First-principles data

orthorhombic Ag<sub>2</sub>Te<sub>3</sub> in Immm, No. 71
functional: r2SCAN
density of states within about 0.2 eV of the Fermi energy: 0.259 states/eV per atom

HfSbY, (100)-oriented slab, about 8 Å thick (on the ordered crystal's own axes), with Sc for the outermost Y
functional: PBEsol
density of states within about 0.2 eV of the Fermi energy: 1.258 states/eV per atom